Ti3Nb13 (space group Amm2), Hf substituting for Ti (next to 12 Nb and 2 Ti), 1 in 6; GGA-PBEsol; density of states N(E) averaged over approximately E_F ± 0.4 eV: 1.468 states/eV per atom
In8BiAs9 (space group P1, #1), close pair; r2SCAN+D3(BJ) (remark: doubtful: it includes the strain energy of another functional's geometry); pair association energy (negative favors association): 0.005 eV
ZrMoS2Te2 (space group P3m1, #156), neutral vacancy on the S sublattice (next to 3 Zr), 24-atom cell, from the pure elements; DFT-LDA (remark: doubtful: it includes the strain energy of another functional's geometry); formation energy E_f: 3.7 eV
SrAuBi (space group P-6m2), (11-20) surface, 9.5 Å film; r2SCAN+D3(BJ)-ATM; computed band-gap energy: 0.0 eV